We ran r2SCAN on MgMn5Se6 (C2/m, #12) and found that its elastic stiffness C44 is 42.6 GPa, its elastic stiffness C55 is 43.5 GPa, its elastic stiffness C66 is 41.2 GPa, its elastic stiffness C15 is -1.8 GPa, its elastic stiffness C25 is 1.4 GPa and its elastic stiffness C35 is 0.5 GPa. When SrPt2ZnAl (I-4m2) is calculated with r2SCAN, the DOS at the Fermi level is 0.38 per eV per atom. When Ga3O3N (Pm, #6) is calculated with r2SCAN, the nearest-neighbour Ga–N distance is 1.82 Å and the nearest-neighbour Ga–O distance is 1.84 Å. We ran r2SCAN on Cu3Ag (Pmmn) and found that its formation enthalpy is 0.1 eV atom⁻¹.